## TaAlCo3Cu (R3m)
PET-OMat-S (machine-learned potential) results
maximum zone-centre phonon frequency ω_max of the modelled cell: 409.8 cm-1
energy of mixing ΔE_mix (reference states: TaAlCo₄ and TaAlCu₄, both in space group F-43m): 10.92 meV per atom

## LiH₃NI (#4), neutral H vacancy (site 3 of 3), 24-atom cell, from the pure elements
rVV10 results
defect formation energy: 2.50 eV

## Cu₂Ir (#164)
DFT (r2SCAN) results
density of states within about 0.2 eV of the Fermi energy: 0.642 states/eV per atom
mean magnitude of the group velocity on the Fermi surface: 4.450 10⁵ m/s

## Ti₂NbHfC₄ (#8)
SevenNet-0 (machine-learned potential) results
remark: without LO-TO splitting
top zone-centre optical mode: 669 cm-1

## Sc₂Ba₂O₅ (#55), Cs replacing Ba, 1 in 8
PET-OMat-S (machine-learned potential) results
energy of substitution: 4.16 eV

## ZnAgPd₂ (#225), Pt replacing Pd, 1 in 16
DFT (PBEsol) results
energy of substitution: 0.19 eV

## Y₂SrF₈ (#5), O replacing F (site 3 of 4), 1 in 24
hybrid DFT (HSE06) results
calculated largest eigenvalue gap in the neighborhood of the Fermi level: 4.157 eV
calculated highest occupied to lowest unoccupied eigenvalue gap: 4.157 eV
total spin magnetic moment of the cell: 1 μB
largest atomic spin magnetic moment: 0.890 μB

## Ti4GaGe7 (C2), Al substituting for Ge (site 1 of 5), 1 in 28
hybrid DFT (HSE06) results
density of states within about 0.4 eV of the Fermi energy: 0.237 states/eV per atom